Calculated properties

BCl$_{3}$ [P6$_{3}$/m, hexagonal] by DFT (LDA) → depth of absorption at 30.4 nm by TDDFT 299.2 nm, depth of absorption at 58.4 nm by TDDFT 11.5 nm, reflectance at 30.4 nm by TDDFT 0.25 %, reflectance at 58.4 nm by TDDFT 7.4 %, depth of absorption at 30.4 nm over that at 58.4 nm 26.1
LiCaSnN [I4mm, tetragonal] by DFT (r2SCAN) → depth of absorption at 30.4 nm by TDDFT 20.5 nm, depth of absorption at 58.4 nm by TDDFT 38.7 nm, reflectance at 30.4 nm by TDDFT 0.75 %, reflectance at 58.4 nm by TDDFT 0.40 %
elpasolite Cs$_{2}$NaLaCl$_{6}$ by DFT (LDA) → depth of absorption at 30.4 nm by TDDFT 107.9 nm, depth of absorption at 58.4 nm by TDDFT 13.2 nm, reflectance at 30.4 nm by TDDFT 0.33 %, reflectance at 58.4 nm by TDDFT 5.3 %, depth of absorption at 30.4 nm over that at 58.4 nm 8.2
VBe$_{4}$C$_{3}$ [R$\bar{3}$m, rhombohedral] by DFT (LDA) → depth of absorption at 30.4 nm by TDDFT 29.1 nm, depth of absorption at 58.4 nm by TDDFT 8.2 nm, reflectance at 30.4 nm by TDDFT 0.59 %, reflectance at 58.4 nm by TDDFT 30.1 %
TcRu2RhB6 [P3m1] by DFT (LDA) → depth of absorption at 30.4 nm by TDDFT 20.5 nm, depth of absorption at 58.4 nm by TDDFT 5.2 nm, reflectance at 30.4 nm by TDDFT 1.14 %, reflectance at 58.4 nm by TDDFT 35.5 %
CrS$_{2}$ [P4$_{2}$/mnm, tetragonal] by DFT (LDA) → depth of absorption at 30.4 nm by TDDFT 122.9 nm, depth of absorption at 58.4 nm by TDDFT 9.1 nm, reflectance at 30.4 nm by TDDFT 0.23 %, reflectance at 58.4 nm by TDDFT 25.8 %, depth of absorption at 30.4 nm over that at 58.4 nm 13.5
RbAlS8 [I-4] by DFT (LDA) → depth of absorption at 30.4 nm by TDDFT 170.9 nm, depth of absorption at 58.4 nm by TDDFT 17.5 nm, reflectance at 30.4 nm by TDDFT 0.21 %, reflectance at 58.4 nm by TDDFT 5.9 %, depth of absorption at 30.4 nm over that at 58.4 nm 9.8
AgHg$_{2}$AlS$_{4}$ [I$\bar{4}$2m, tetragonal] by DFT (LDA) → depth of absorption at 30.4 nm by TDDFT 24.9 nm, depth of absorption at 58.4 nm by TDDFT 16.5 nm, reflectance at 30.4 nm by TDDFT 0.37 %, reflectance at 58.4 nm by TDDFT 4.2 %, depth of absorption at 30.4 nm over that at 58.4 nm 1.5
Ba2EuS6 [C2] by DFT (LDA) → depth of absorption at 30.4 nm by TDDFT 67.3 nm, depth of absorption at 58.4 nm by TDDFT 9.7 nm, reflectance at 30.4 nm by TDDFT 0.55 %, reflectance at 58.4 nm by TDDFT 10.3 %, depth of absorption at 30.4 nm over that at 58.4 nm 7.0
pyrite-type PtP$_{2}$ by DFT (r2SCAN) → depth of absorption at 30.4 nm by TDDFT 24.6 nm, depth of absorption at 58.4 nm by TDDFT 9.0 nm, reflectance at 30.4 nm by TDDFT 0.71 %, reflectance at 58.4 nm by TDDFT 27.7 %
Eu$_{2}$OsRh$_{4}$B$_{4}$ [Fmmm, orthorhombic] by DFT (LDA) → depth of absorption at 30.4 nm by TDDFT 14.9 nm, depth of absorption at 58.4 nm by TDDFT 7.0 nm, reflectance at 30.4 nm by TDDFT 1.58 %, reflectance at 58.4 nm by TDDFT 12.3 %
LiAlS$_{2}$ [I$\bar{4}$2d, tetragonal] by DFT (LDA) → depth of absorption at 30.4 nm by TDDFT 421.0 nm, depth of absorption at 58.4 nm by TDDFT 26.6 nm, reflectance at 30.4 nm by TDDFT 0.15 %, reflectance at 58.4 nm by TDDFT 5.8 %, depth of absorption at 30.4 nm over that at 58.4 nm 15.8